DFT results

1. AlSn₂Se₅F (P2/m, monoclinic): r2SCAN+rVV10 formation energy per atom -1.02 eV per atom
2. CdSnAs (P6₃mc, hexagonal): r2SCAN+rVV10 formation energy per atom -0.09 eV per atom